Computed values

- Rb2MgHf2Se6 (space group C2/m): r2SCAN+rVV10 shifted to the HSE06 gap computed onset above band gap 0.60 eV, onset of direct absorption at 10 per μm 2.94 eV, direct absorption at 589 nm 0.00 per μm, efficiency of an ideal solar cell 0.5 μm thick by direct absorption 6.1 %